| Compound | System | Method | Remark | Trap level Et − Ev (+3/+2) [eV] | Trap depth Ec − Et (+3/+2) [eV] | Trap level Et − Ev (+2/+1) [eV] | Trap depth Ec − Et (+2/+1) [eV] |
|---|---|---|---|---|---|---|---|
| m-HfO2 | As at the O position, on the 4e site with 3 Hf + 1 O neighbours at a mean 2.19 Å | HSE06 | a charge may not be stable; the host's gap may be too narrow; not checked against measurements | 2.66 | 3.02 | 2.70 | 2.99 |